Formula, Space group, Functional, Mean atomic volume [Å³/atom]
rhombohedral MgCu₄Si₂, R-3m, r²SCAN, 13.8